DFT results

tetragonal SrO3 in P-421m, No. 113 / B1WC / computed smallest direct gap: 4.376 eV
orthorhombic HfTiGe2O8 in Imm2, No. 44, (001) plane strained biaxially by +1.5% / r²SCAN / computed smallest direct gap: 2.110 eV
CdI2-type nickel(IV) oxide, uniaxially strained by +3% along [0001], zero transverse strain / LAK / computed smallest direct gap: 1.904 eV
monoclinic C2N4O4Te3 in C2/c, No. 15, 6 GPa / r2SCAN+D3(BJ) / computed smallest direct gap: 0.357 eV